Simulation summary

Pd₂₅Ge₉ (No. 147)
functional: r2SCAN
mass density: 10.88 g/cc
decomposition energy (negative if stable): 15 meV/atom
cohesive energy Ec: 4.48 eV per atom
D(EF): 0.38 per eV per atom

MgSnSe₃ (No. 70)
functional: HSE06
calculated E_gap: 0.48 eV

(001) Ni₂₉Al₅P₅ surface (No. 99)
functional: RPBE
RPBE ΔE_ads(*O): 0.19 eV
RPBE ΔE_ads(*N): -0.58 eV
RPBE adsorption energy difference E_ads(N) − E_ads(O): -0.77 eV

Tl₂TeCl₆ (No. 225)
functional: HSE06
calculated E_gap: 3.10 eV

Lu2ZrN2 (P-3m1), (10-11) surface
functional: r2SCAN+rVV10
electron work function: 3.02 eV

(110) Ru₂ZnSn surface (No. 225)
functional: r2SCAN
molecular H₂O adsorption energy (DFT, r2SCAN): -0.46 eV

Sc₃Ni₆Si₂ (No. 229)
functional: r2SCAN
mass density: 6.04 g/cc
decomposition energy (negative if stable): 16 meV/atom
cohesive energy Ec: 5.19 eV per atom
D(EF): 0.38 per eV per atom

CsInB₂N₂ (No. 187)
functional: r2SCAN+rVV10
weighted surface energy γ̄ (Wulff shape): 0.25 J m⁻²
Wulff area fraction of the main facet family: 84 %
particle flatness (Wulff model): 10.87
elongation ratio of the Wulff shape: 1
sphericity of the equilibrium crystal shape: 0.43

(0001) Rb₂MgZn₂Si₂H₁₂ surface (No. 166)
functional: r2SCAN
surface formation energy: 0.01 J m⁻²

SrRuSb (No. 129)
functional: r2SCAN+rVV10
K0: 65 GPa

CrRhO3 (R-3), (0001) surface
functional: RPBE
adsorption energy of intact CO₂ (RPBE): -0.19 eV

FeNiSb (No. 189)
functional: PBEsol
maximum on-site magnetic moment: 2.25 μB
saturation magnetic polarisation Js: 0.58 T
absolute value of the spin polarization at EF: 12 %
energetic preference for ferromagnetism over the lowest-lying alternative ordering: 42 meV per magnetic atom
measured: FeNiSb (C1_b half-Heusler, F-43m): saturation moment per atom 0.787 μB